We ran r²SCAN on HSE06 geometries on Ga on P's site in zinc-blende GaP [F-43m] (charge -1, spin 1/2, about Cs symmetry, nucleus: P with 4 Ga at 2.35 to 2.37 Å, 3.97 Å from the atom with the most spin) (remark: the isotropic part lacks core polarization) and found that its isotropic ³¹P hyperfine coupling a is 44.2 MHz and its axial ³¹P hyperfine coupling b (A∥ = a + 2b) is 11.8 MHz.